First-principles data

| Compound | Space group | Case | Theory | Remark | Result |
|---|---|---|---|---|---|
| bare (110) face of molybdenum | - | trimethylindium adsorbed on a full inhibitor layer of aniline (bound by aniline → C6H6N* + ½ H2; 2.6 per nm²), 1.54 nm² of surface per supercell | transition-state theory on optB88-vdW//r²SCAN+rVV10 | not checked against measurements; its electronic state is in doubt; with estimated vibrations | Arrhenius activation energy of molecular desorption at 250 °C 0.72 eV; lg(k_des/s⁻¹), molecular desorption, T = 150 °C 7.7; lg(k_des/s⁻¹), molecular desorption, T = 250 °C 9.4; lg(k_des/s⁻¹), molecular desorption, T = 350 °C 10.5 |
| α-Si₃N₄ | - | Rh-for-Si substitution (RhSi), Wyckoff position 6c, coordinated by 4 N at an average distance of 1.74 Å | r2SCAN | this charge state isn't settled | d_min(Rh–N), q = -2 2.02 Å; off-center displacement of Rh (charge state -2) 0.45 Å; d_min(Rh–N), q = -4 2.04 Å; off-center displacement of Rh (charge state -4) 0.69 Å; d_min(Rh–N), q = -5 2.08 Å; off-center displacement of Rh (charge state -5) 0.81 Å |
| diamond cubic Si | - | Sn–Fe defect pair (Sn(Si)–Feᵢ), charge +1, spin 3/2, about C2v symmetry, nucleus: Si with 4 Si at 2.35 to 2.39 Å and 1 Fe at 2.79 Å, 2.79 Å from the atom with the most spin | PBEsol on HSE06 geometries | the isotropic part lacks core polarization | isotropic part of the ²⁹Si hyperfine tensor -4.20 MHz; anisotropic ²⁹Si hyperfine constant b (A∥ = a + 2b) 0.81 MHz |
| gaseous GeHFCl | - | name: chlorofluorogermyl radical | ωB97M-V without VV10//ωB97X-D3(BJ) | not checked against measurements | static isotropic electronic polarizability α_iso 6.91 Å^3 |
| HfI4 adsorbed on TiN(111), with a full layer of O in the places of the next N, and H on one O in three | - | coverage 1.08 per nm², intact | r²SCAN+rVV10 | an idealized termination | Bader charge on the adsorbate (net, positive for electron loss) 0.09 e; ΔΦ 1.96 eV |
| bare (0001) face of ruthenium | - | inhibitor layer of chlorotrimethylsilane (bound by SiMe3Cl → SiC3H8Cl* + ½ H2), 1.57 nm² of surface per supercell | r²SCAN+rVV10 | this method missed its lab check on layers' densities and losses | reaction energy per added molecule from 0 to 0.6 per nm² -0.90 eV |
| gas-phase dissociative electron attachment e⁻ + SbCl2(SMe) → SbCl(SMe) + Cl⁻ | - | - | B2GP-PLYP-D3(BJ)//ωB97X-D3(BJ) | not checked against measurements | 0 K thermochemical threshold energy -0.15 eV |
| adlayer of Me-amd on Si-terminated MnP-type RhSi(011) (axes b < a < c) | - | 1.58 nm² cell, Me-amd: N,N'-dimethylacetamidinate | RPBE//rev-vdW-DF2 | not checked against measurements | average formation energy per adsorbate at a coverage of 4.4 nm⁻², relative to gas-phase CH₄, NH₃ and H₂ 6.06 eV |
| wurtzite AlN with Ca on 12.5% of the cation sites and Ti on 12.5% of the cation sites | - | stress-free, one quasi-random Al36Ca6Ti6N48 cell, single domain | HSE06 | not checked against measurements | piezoelectric coefficient e33 1.66 C m⁻²; piezoelectric coefficient e31 -0.51 C m⁻²; piezoelectric coefficient e15 -0.27 C m⁻²; effective piezoelectric stress coefficient e31,f of a clamped film -1.23 C m⁻² |
| an extra Zn atom in amorphous Al2SiO5 | - | mean over cells' lowest sites | DD-PBE0 on r²SCAN geometries | not checked against measurements; a learned potential made the glass | transition level ε(0/+2) measured from the VBM 5.09 eV |
| gaseous SiH(CF3)⁻ | - | doublet, anion of: hydrido(trifluoromethyl)silicon | ωB97X-D3(BJ) | - | silicon–hydrogen distance 1.536 Å; silicon–carbon distance 1.989 Å; C–Si–H angle 90 degrees |
| Si(001)-(2×1):H surface, apart from the reacting sites | - | reaction CH3* + H* → CH4(g) (recombinative desorption) at neighbouring atoms of two dimers in one row (Ge-CH3 and Ge-H), slab model with a 2.36 nm² lateral cell | HSE06-D3(BJ)//r²SCAN+rVV10 with a ωB97M-V cluster correction | r2SCAN+rVV10 missed its lab check on barriers; a state with two lone dangling bonds may have a lower, spin-polarized form | activation energy relative to the initial point of the path 2.89 eV |
| SiHN(CH₃)₂* on the Si-terminated hexagonal MoSi₂(101̄1) surface | - | - | RPBE//rev-vdW-DF2 | the same calculation in rev-vdW-DF2 missed its lab check | ΔE_form (ref. CH₄(g), NH₃(g), SiH₄(g), H₂(g)) 1.54 eV |
| OH-terminated amorphous SiO₂ (4.1 OH nm⁻²) | - | reaction [C2F3O2]* + Ru(tmm)(CO)3 → [C2F3O2]Ru(tmm)(CO)2* + CO (Ru(tmm)(CO)3 = tricarbonyl(trimethylenemethane)ruthenium) at a full inhibitor layer of CF3COOH (bound by CF3COOH + OH* → C2O2F3* + H2O; 3.4 per nm²), less one molecule per cell,, 1.45 nm² of surface per supercell | optB88-vdW//r²SCAN+rVV10 | not checked against measurements; one patch of a glass that a learned potential made; the slab has a lower form | adsorbed-product state energy with respect to the isolated reactants 0.78 eV; overall reaction energy, separated reactants to separated products 1.03 eV |
| cubic CoSi | P2₁3, cubic | free-standing [110] NW (diameter 0.55 nm), 14 atoms/cell, cell formula Co₇Si₇ | PBEsol on rescaled r²SCAN geometries | partly reconstructed from the ideal cut | highest atom-resolved magnetic moment 1.47 Bohr magnetons; lowest signed atom-resolved magnetic moment (positive along the largest moment) -0.02 Bohr magnetons; Σμ_i over all atoms in the 14-atom cell 6.14 Bohr magnetons |
| orthorhombic Pca2_1 Hf₀.₅Zr₀.₅O₂ doped with Si on 6.25% of the cation sites, with uncompensated vacancies on 1.56% of the O sites | - | fully relaxed Hf₁₅Zr₁₅Si₂O₆₃ supercell, one special quasi-random structure | LDA | not checked against measurements | cell length a 5.207 Å; b-axis length 4.981 Å; cell parameter c 4.997 Å |
| adsorbate-free monoclinic HfO₂(1̄11) | - | band of the antisymmetric C-H stretch of CH3 bonded to N (the higher in wavenumber of 2 such; one mode per cell) at the reacting site after the step SiMe3(NMe2) → SiMe3* + NMe2*, computational cell 1.3 nm² in area | r²SCAN+rVV10 | not checked against measurements; the product may have lower forms | integrated IR absorption intensity per cell, polarised along the surface normal 4.3 km/mol |
| InGaZnO₄ with an amorphous structure | - | O atom (bonded to 1 In, 2 Ga and 1 Zn; 3.20 Å from the defect) at an O vacancy (charge +2; the missing O was bonded to 1 In, 1 Ga and 1 Zn; nearest metals Ga at 2.3 Å, In at 2.5 Å, Zn at 2.7 Å, Ga at 2.7 Å and Ga at 3.2 Å) | r2SCAN | such values missed their lab check; a learned potential made the glass | oxygen-17 quadrupolar coupling C_Q 1.30 MHz; quadrupole asymmetry parameter η 0.63 |
| OH-terminated amorphous TiO₂ (4.1 OH nm⁻²) | - | reaction [C6H6N]* + MoO2Cl2 → Cl* + [C6H6N]MoO2Cl at a full inhibitor layer of aniline (bound by aniline + OH* → C6H6N* + H2O; 2.7 per nm²), less one molecule per cell,, 1.46 nm² of surface per supercell | r²SCAN+rVV10 | not checked against measurements; a higher saddle may lie on the way; an unconfirmed saddle; one patch of a glass that a learned potential made | apparent activation energy relative to the separated reactants -0.82 eV; ΔE‡ (from the adsorbed state) 0.63 eV |
| amorphous SiO2 with one OH group to six Si (modelled as Si36O75H6) | - | reaction Si-OH + NH3 → Si-NH2 + H2O of one molecule with one Si-OH bond, at one 1.61 Å bond picked as typical, with the attacked Si bonded to 4 O, and the leaving O to 1 H and 1 Si at an angle of 125° to the bond | r²SCAN on r²SCAN+rVV10 geometries | not checked against measurements; the glass is a bond-switching model | energy of the unreacted molecule adjacent to the bond vs. the isolated molecule and guest-free glass 0.08 eV |
| Cu/Cu(111), single adatom at an A-type step | - | - | RPBE | - | E(step foot) − E(terrace) -0.481 eV |
| 6-cation-layer free-standing (101̄0) slab of hexagonal wurtzite AlN (P63mc) | - | under +2% biaxial strain, clean surfaces | one-shot HSE06 on r²SCAN+rVV10 orbitals and geometries | not checked against measurements | surface energy (mean of both faces, relative to the equally strained crystal) 2.06 J/m2; energy relative to the bulk wurtzite (P63mc) phase without strain 365.5 meV per cation; energy of the equally strained crystal that it was cut from relative to the bulk wurtzite (P63mc) phase without strain 20.9 meV per cation |
| HBr on the 0.25 ML fcc-O (2×2) precovered Ir(111) surface | - | coverage 0.98 per nm², reacted: split into Br (on Ir) and H (on O), 1 Br-H bond opened | vdW-DF2 | not checked against measurements; other products may be lower | adsorption energy of the reacted state relative to the gas-phase molecule (negative if exothermic) -0.90 eV |
| amorphous In-Ga-Zn oxide (In:Ga:Zn = 4:2:3) | - | In atom (bonded to 6 O; 2.55 Å from the defect) at an O vacancy holding one H (charge +1; as H on metal; the missing O was bonded to 2 In and 2 Zn; nearest metals Zn at 1.8 Å, Zn at 1.9 Å, In at 2.0 Å, In at 2.6 Å and In at 3.7 Å) | HSE06 on r²SCAN geometries | such values missed their lab check, which had only other elements; a learned potential made the glass | ¹¹⁵In C_Q -238 MHz |